- α-quartz silica, copper–carbon defect pair (Cuᵢ–C_O), net spin 1 μB at charge 0 and 0 μB at charge -1, in a metastable form at charge -1: DD-r2SCAN ΔQ in the one-dimensional configuration coordinate diagram (0/-1) 2.06 amu^½ Å, max. atomic displacement, 0/-1 0.23 angstrom
- Si(100)-(2×1) saturated with coadsorbed NH₂ and H (one of each per dimer, NH₂ in a same-side arrangement along the row), etch step (*Si)2(*SiH)Si(NH2) + H2O(g) + H2O(g) → (*Si)2Si(NH2)(OH) + *SiH2 + H2O(g) (H2O breaking the Si-Si dimer bond, with a second H2O as the proton's relay), 1.18 nm² cell: HSE06-D3(BJ)//r2SCAN+rVV10 with a ωB97M-V cluster correction (remark: not checked against measurements) energy of co-adsorption of both molecules prior to reaction (exothermic negative) -1.06 eV, E(separated products) − E(separated reactants) -1.11 eV, reaction energy from separated reactants to adsorbed products -1.55 eV, desorption energy of the gas-phase product 0.44 eV